When a gain peak (mostly the umbrella of CH3 bonded to C) in the infrared difference spectrum (after less before, reacting groups only, field normal to the surface, 20 cm-1 line width) of the step N-H* + Si(nPr)(OMe)3 → N-Si(nPr)(OMe)2* + MeOH on β-Si3N4(0001) with 6.0 NH2 and 6.0 NH per nm² (1.5 nm² cell) is calculated with r²SCAN+rVV10 (remark: not checked against measurements; the product may have lower forms), the IR intensity gain per cell, expressed as a single line of equal peak height is 1.4 km/mol.